Computed values

crystal  case  method  remark  result
hydroxylated α-cristobalite SiO2(101) (single silanols, 4.9 OH/nm²)  band of the O-H stretch of weakly hydrogen-bonded OH bonded to Si (the lower in wavenumber of 2 such; one mode per cell) at the reacting site before the step O-SiMe3* + AlMe3 → O-AlMe2* + SiMe4 (earlier: SiMe3(NMe2) binds at O-H and loses NMe2 as HNMe2), cell covering 1.6 square nanometres  DFT-PBEsol  not checked against measurements; rough, from few k-points  infrared intensity (per cell, summed over both in-plane directions) 560 km/mol
InGaZnO4 (amorphous, surface OH: 6.9 nm⁻²)  band of the rock of CH3 bonded to Si (the higher in wavenumber of 2 such; 2 modes per cell) at the reacting site after the step O-H* + O-SiMe2(NMe2)* → (O)2SiMe2* + HNMe2 (earlier: SiMe2(NMe2)2 binds at O-H and loses NMe2 as HNMe2), cell covering 1.2 square nanometres  rev-vdW-DF2  not checked against measurements; one small patch, and a learned potential made the glass; the product may have lower forms  infrared intensity (per cell, field normal to the surface) 0.5 km/mol
Ru(0001), with a quarter layer of O in hcp hollows (2×2)  band of the skeletal bend at N bonded to two C and two Ru (the higher in wavenumber of 2 such; one mode per cell) at the reacting site after the step SiMe3(NMe2) → SiMe3* + NMe2*, 1.0 nm² cell  r2SCAN+rVV10  not checked against measurements; the product may have lower forms  infrared intensity (per cell, field normal to the surface) 0.0 km/mol
β-Si3N4(0001) surface terminated with 6.0 NH2 and 6.0 NH per nm²  band of the rock of CH3 bonded to C (mixed with the rock of CH2 bonded to C and N; the lower in wavenumber of 2 such; one mode per cell) at the reacting site before the step N-Hf(NH2)(NEtMe)2* + NH3 → N-Hf(NH2)2(NEtMe)* + HNEtMe (earlier: Hf(NEtMe)4 binds at N-H and loses NEtMe as HNEtMe, then NH3 replaces the grafted group's NEtMe with NH2, releasing HNEtMe), cell covering 1.5 square nanometres  r2SCAN+rVV10  not checked against measurements  infrared intensity (per cell, field normal to the surface) 1.9 km/mol
hydroxylated α-Al2O3(1-102) slab bearing 4.1 terminal and 4.1 bridged OH per square nanometer of surface  band of the Al-O stretch of OH bonded to Al (one mode per cell) at the reacting site before the step O-H* + SiMe3(NMe2) → O-SiMe3* + HNMe2, cell covering 1.2 square nanometres  r2SCAN+rVV10  not checked against measurements  infrared intensity (per cell, field normal to the surface) 32 km/mol
fully H-covered Ge(111) surface (one terminal H per first-layer Ge)  band of the bend of GeH bonded to three Ge (10 modes per cell) at the reacting site before the step Ge-H* + MoO2Cl2 → Ge-MoO2Cl* + HCl, cell covering 1.2 square nanometres  DFT-PBEsol  not checked against measurements  infrared intensity (per cell, field normal to the surface) 0.0 km/mol
hydroxylated (-111)-oriented monoclinic HfO2 surface with 2.3 × 10¹⁴ terminal and 2.3 × 10¹⁴ bridging OH per cm²  band of the umbrella of CH3 bonded to C (one mode per cell) at the reacting site after the step O-H* + Si(nPr)Cl3 → O-Si(nPr)Cl2* + HCl, cell covering 1.3 square nanometres  r2SCAN+rVV10  not checked against measurements; the product may have lower forms  infrared intensity (per cell, field normal to the surface) 0.9 km/mol
2×1-reconstructed (100) face of silicon with each row consisting of identically oriented NH2–Si–Si–H dimers  band of the scissor of NH2 bonded to Hf and Si (one mode per cell) at the reacting site after the step N-H* + Hf(NEtMe)4 → N-Hf(NEtMe)3* + HNEtMe, cell covering 1.2 square nanometres  rev-vdW-DF2  not checked against measurements; the product may have lower forms  infrared intensity (per cell, field normal to the surface) 1.1 km/mol